When Cu4Al5 (No. 2) is calculated with MACE-MPA-0 (machine-learned potential) (remark: without LO-TO splitting), the highest optical phonon frequency at Γ is 327 cm^-1.

When Y3Ru2Al (No. 123) (same cell size and shape as Y3Ru2In) is calculated with HSE12s+SOC, the average DOS within approximately ±0.2 eV of the Fermi level is 0.475 states/eV per atom.

We ran PET-OMat-S (machine-learned potential) on Pb4MnSe2Te3 (No. 107) (remark: not the ground state) and found that its average volume per atom is 31.5 A^3/atom.

We ran LDA on GeIn2Te4 (I-4m2) and found that its average DOS within approximately ±0.2 eV of the Fermi level is 0.607 states/eV per atom.

When ScPd6Bi (P4/mmm) is calculated with r2SCAN, the average volume per atom is 16.5 A^3/atom.

When ScLaAl2O6 (No. 164) is calculated with SevenNet-l3i5+D3(BJ) (machine-learned potential), the bulk modulus B is 163 GPa.

When Mn3Sn (P63/mmc) (+2.4% shear strain between [0001] and [1-100]) is calculated with PBEsol, the magnetic moment per atom is 1.25 Bohr magnetons per atom.

We ran HSE06 on Y2FeCoGe4 (No. 5) (+1.5% (001) biaxial strain) and found that its average DOS within approximately ±0.4 eV of the Fermi level is 0.453 states/eV per atom.